Calculated properties

When PbSi₅C₄Ge₂ (space group P3m1, trigonal) is calculated with DFT-r2SCAN, the formation enthalpy is 0.42 eV atom⁻¹.

We ran DFT-PBEsol on MoRh3Zn2 (space group P4/mmm) (remark: without LO-TO splitting) and found that its highest Γ-point phonon frequency is 252 1/cm.

We ran DFT-PBEsol on PtNi₂Ge₃ (space group P4/mmm, tetragonal) and found that its density of states within about 0.2 eV of the Fermi energy is 0.497 states/eV per atom.

When MnCo₃Ga₄ (space group P4/mmm, tetragonal) is calculated with DFT-HSE06 (remark: doubtful; without LO-TO splitting), the highest Γ-point phonon frequency is 231 1/cm.

When CuAl2-type In₂Cu (space group I4/mcm, tetragonal) is calculated with DFT (LDA), the calculated bandgap is 0.00 eV.

We ran HSE06+D3(BJ) on CuAgTe4O10 (space group P-1) and found that its average electron effective mass is 1.14 m_e.

When In₃GaSe₂S₂ (space group Cm, monoclinic) is calculated with HLE16 (remark: doubtful), the average electron effective mass is 0.36 m_e.

When In7N3As3Sb (space group Imm2) (-0.8% uniaxial strain along [001]) is calculated with WC, the density of states within about 0.4 eV of the Fermi energy is 0.154 states/eV per atom.

When Ag2HgGeS2TeSe (space group P1) is calculated with MACE-MPA-0 (machine-learned potential), the formation enthalpy is -0.19 eV atom⁻¹.

When Sb₂AsBi₉ (space group P1, triclinic) is calculated with rVV10, the bulk modulus B_0 is 33 GPa.

We ran DFT-HSE06 on RuPb2 (space group I4/mcm) and found that its calculated bandgap is 0.00 eV.

When CaH₄Se₂Br₂ (space group C2/m, monoclinic) is calculated with MACE-MPA-0+D3(BJ) (machine-learned potential), the lowest ω_opt(Γ) (< 0 if imaginary) is -143.8 1/cm.

When Ta3ZrVN5 (space group P3m1) is calculated with PBEsol+DMFT, the maximum long-time d-shell magnetic moment in the paramagnetic phase is 0.049 Bohr magnetons, the maximum instantaneous local moment of a d shell is 1.691 Bohr magnetons and the quasiparticle mass renormalisation is 1.027.

We ran DFT-HSE06 on Ba₃Mg₂Cu₂As₄ (space group P3̄m1, trigonal) and found that its volumetric mass density is 5.142 g/cm³, its ⟨d_NN⟩ is 2.821 Å, its lattice parameter a is 4.427 Å, its unit cell dimension c is 16.89 Å and its average distance from the Ba site to the atoms in its nearest-neighbour shell is 3.402 Å.

When Hf₂PdAl₃ (space group R3̄m, rhombohedral) is calculated with rev-vdW-DF2, the density of states within about 0.2 eV of the Fermi energy is 0.824 states/eV per atom, the Voigt–Reuss–Hill shear modulus is 82.44 GPa, the Young's modulus (Voigt–Reuss–Hill average) is 205.4 GPa, the elastic stiffness coefficient c11 is 240.1 GPa, the elastic stiffness coefficient c12 is 67.83 GPa and the elastic stiffness coefficient c13 is 83.37 GPa.

We ran rMS-RPBEl on MgNiIn (space group I4mm, tetragonal) and found that its atomic volume is 17.0 A^3/atom.

We ran DFT-PBEsol on RbNaTeCl₆ (space group P312, trigonal) and found that its calculated bandgap is 3.15 eV.

When LuMoO₄Cl (space group P1̄, triclinic) (+1% biaxial strain in the (001) plane) is calculated with DFT-r2SCAN, the low-frequency dielectric constant is 9.2.

When TaNiAs (space group P-62m) is calculated with DFT-HSE06, the calculated bandgap is 0.00 eV.

When CsAuCdSe₂ (space group Cmme, orthorhombic) (+1.5% biaxial strain in the (001) plane) is calculated with DFT-r2SCAN, the lattice parameter a is 6.881 Å, the lattice parameter b is 14.62 Å, the unit cell dimension c is 6.340 Å, the volumetric mass density is 6.248 g/cm³, the ⟨d_NN⟩ is 2.742 Å and the minimum first-shell coordination distance d_min of Cd is 2.711 Å.

We ran DFT (LDA) on Pd₂P (space group Fm3̄m, cubic) (on the lattice of Cu2P) and found that its density of states within about 0.2 eV of the Fermi energy is 0.588 states/eV per atom and its Fermi-surface average of v_F is 6.338 10⁵ m/s.

We ran DFT-r2SCAN on CdIn₂SiO₆ (space group R3̄, rhombohedral) and found that its elastic Debye temperature θ_D is 497.6 K.

We ran DFT-HSE06 on Cr3W5 (space group Im-3m) and found that its ν_H is 0.260, its longitudinal sound speed in the polycrystalline material is 5.906 km s⁻¹, its shear sound speed (polycrystalline) is 3.363 km s⁻¹ and its elastic Debye temperature θ_D is 459.5 K.

We ran DFT (LDA) on hcp Re (space group P6₃/mmc, hexagonal) and found that its density of states within about 0.4 eV of the Fermi energy is 0.842 states/eV per atom.